bcc Mo(321) with a flat, clean surface, primitive surface cell by r2SCAN (remark: not checked against measurements) → interband reflection probability of electrons 0.24
fcc Cu(111) with a flat, clean surface, primitive surface cell by r2SCAN (remark: not checked against measurements) → interband reflection probability of electrons 0.00
Si-terminated fluorite CoSi2(111) with a flat, clean surface, as-cut d_12 = 1.53 Å, second layer (Si), 1x1 surface unit cell by r2SCAN (remark: not checked against measurements) → interband reflection probability of electrons 0.49
Si-terminated fluorite NiSi2(111) with a flat, clean surface, as-cut d_12 = 1.55 Å, second layer (Si), 1x1 surface unit cell by r2SCAN (remark: not checked against measurements) → interband reflection probability of electrons 0.24